DFT results

Measurements on unstrained GeO2 (phase not stated) find a static permittivity of 7.44 (in the basal plane, 298 K, infrared).
Q: What does DFT (PBEsol) give for germanium dioxide (GeO2) (#46) (+2% uniaxial strain along [100])?
A: The static dielectric constant is 4.5.